r²SCAN+rVV10 shifted to the HSE06 gap predicts that orthorhombic CsAuNpTe3 (Cmcm, no. 63) has an index of refraction along a at a wavelength of 589 nm of 3.35, a n (E ∥ b, λ = 589 nm) of 2.74 and a real part of the refractive index for E ∥ c at 589 nm of 3.07.

r²SCAN shifted to the HSE06 gap gives triclinic CuMg2(AsO4)2 (P-1, no. 2) a n (λ = 589 nm, E at 18° to c) of 1.67, a n (λ = 589 nm, E at 21° to b) of 1.75 and a n (λ = 589 nm, E at 42° to a) of 1.77.

r²SCAN shifted to the HSE06 gap predicts that tetragonal CaTeO4 (I4_1/a, no. 88) has a refractive index for 589 nm light polarised normal to the c axis of 1.93 and a real part of the refractive index for E ∥ c at 589 nm of 1.90.

r²SCAN+U shifted to the HSE06 gap gives RbUCl5 (C2/c) a n (λ = 589 nm, E at 12° to c) of 1.64, a n (E ∥ b, λ = 589 nm) of 1.69 and a n (λ = 589 nm, E at 35° to a) of 1.70.

r²SCAN+rVV10 shifted to the HSE06 gap gives rhombohedral KGdSe2 (R-3m, no. 166) a refractive index for 589 nm light polarised normal to the c axis of 2.52 and a real part of the refractive index for E ∥ c at 589 nm of 2.33.

r²SCAN+rVV10 shifted to the HSE06 gap gives monoclinic C10H10Br4MnN2 (C2/c, no. 15) a n (λ = 589 nm, E at 27° to c) of 1.75, a n (E ∥ b, λ = 589 nm) of 1.99 and a n (λ = 589 nm, E at 51° to a) of 2.10.

r²SCAN+rVV10 shifted to the HSE06 gap gives monoclinic In2NpBr8 (C2/m, no. 12) a n (E ∥ b, λ = 589 nm) of 1.91, a n (λ = 589 nm, E at 25° to c) of 2.03 and a n (λ = 589 nm, E at 55° to a) of 2.18.

r²SCAN+U shifted to the HSE06 gap predicts that trigonal K3V3O8 (P-3m1, no. 164) has a refractive index for 589 nm light polarised normal to the c axis of 2.03 and a real part of the refractive index for E ∥ c at 589 nm of 2.04.

r²SCAN shifted to the HSE06 gap with spin–orbit coupling gives Bi3(TeO6)(BO3) (P63) a refractive index for 589 nm light polarised normal to the c axis of 2.28 and a real part of the refractive index for E ∥ c at 589 nm of 2.31.

r²SCAN shifted to the HSE06 gap predicts that trigonal CaEu3Nb2O9 (P-3m1, no. 164) has a refractive index for 589 nm light polarised normal to the c axis of 2.69 and a real part of the refractive index for E ∥ c at 589 nm of 2.50.

r²SCAN shifted to the HSE06 gap gives orthorhombic CaB2S4 (Pbcn, no. 60) an index of refraction along a at a wavelength of 589 nm of 2.55, a n (E ∥ b, λ = 589 nm) of 2.42 and a real part of the refractive index for E ∥ c at 589 nm of 1.98.

r²SCAN shifted to the HSE06 gap with spin–orbit coupling predicts that rhombohedral RbCa2NpO6 (R3, no. 146) has a refractive index for 589 nm light polarised normal to the c axis of 1.99 and a real part of the refractive index for E ∥ c at 589 nm of 1.96.

r²SCAN shifted to the HSE06 gap predicts that MgZn2F6 (P-31m) has a refractive index for 589 nm light polarised normal to the c axis of 1.48 and a real part of the refractive index for E ∥ c at 589 nm of 1.46.

r²SCAN+U shifted to the HSE06 gap gives triclinic Cr3(P2O7)2 (P-1, no. 2) a n (λ = 589 nm, E at 32° to b) of 1.75, a n (λ = 589 nm, E at 23° to a) of 1.77 and a n (λ = 589 nm, E at 40° to c) of 1.79.

r²SCAN shifted to the HSE06 gap with spin–orbit coupling gives Na2Pb3Cl8 (C2/m) a n (λ = 589 nm, E at 4° to a) of 1.99, a n (E ∥ b, λ = 589 nm) of 2.01 and a refractive index at 589 nm nearly normal to the ab plane of 2.01.

r²SCAN shifted to the HSE06 gap predicts that monoclinic TeSO4 (Cc, no. 9) has a n (λ = 589 nm, E at 15° to c) of 1.91, a n (E ∥ b, λ = 589 nm) of 2.10 and a n (λ = 589 nm, E at 46° to a) of 2.10.